Calculated properties

Within r2SCAN+D3(BJ), BeSTe4Zn4 (I-4) is found to have a formation energy of -0.60 eV per atom.
Within PET-OMat-S (machine-learned potential), Ti4SiCN2 (Pmm2) is found to have a volume of 13.2 Å³ per atom.
Ta2Ti3Ir (R-3m) was studied in r²SCAN, where its lowest optical phonon at the zone centre (negative if imaginary) equals 90.62 cm⁻¹.
Ni3AuSn2 (P6/mmm) was studied in r²SCAN, where its resistivity at 300 K equals 9.6 μΩ cm.
HfIr9Ti2 (P-3m1) was studied in vdW-DF-C09, where its volume equals 14.5 Å³ per atom.
Al3GaP3Sb (P3m1) was studied in GFN1-xTB (tight binding) (remark: without LO-TO splitting), where its highest zone-center phonon frequency equals 448 cm⁻¹.
Within MACE-MPA-0 (machine-learned potential), CuBC4N4 (copper(I) tetracyanoborate) (P-43m) (-4.5% uniaxial strain along [001]) is found to have a volume of 15.4 Å³ per atom.
Within AM05, BiCsF6K (P3m1) is found to have a formation energy of -2.45 eV per atom.
AlGa2O6Sc (C2/m) was studied in DD-r2SCANH, where its theoretical band gap equals 4.51 eV.
Within r2SCAN+rVV10, B2CdGeO6 (R-3) (remark: doubtful) is found to have a hole mass (harmonic mean over directions) of 1.633 m_e.
Within PBEsol, MoN2Ti (P-6) is found to have a formation energy of -1.18 eV per atom.
Within vdW-DF, Ba2Zn2SiPb (P-6m2) is found to have a volume of 32.5 Å³ per atom.
In experiments on unstrained MgO2 (Pa-3), the density is 3.3 g/cm³. MgO2 (Pa-3) (-4.5% biaxial strain in the (001) plane) was studied in HSE06, where its density equals 3.523 g/cm³, its mean distance to the nearest neighbour equals 1.634 Å, its shortest distance from O to its first shell of neighbours equals 1.449 Å, its longest distance from O to its first shell of neighbours equals 1.449 Å and its strain normal to the (001) plane equals 3.072 %.
CuGeTi (P4/nmm) (on the lattice of ZrCuGe) was studied in r²SCAN, where its resistivity from phonons at 300 K (in the basal plane) equals 26.91 μΩ cm, its resistivity from phonons at 300 K (along c) equals 28.47 μΩ cm, its electron-phonon coupling constant λ equals 0.323 and its electrons' mean free path at 300 K equals 5.722 nm.
Ru3W (Pm-3m) was studied in SCAN, where its volume equals 13.9 Å³ per atom.
HK2RbTe (P4/mmm) was studied in PBEsol, where its elastic Debye temperature equals 203.5 K.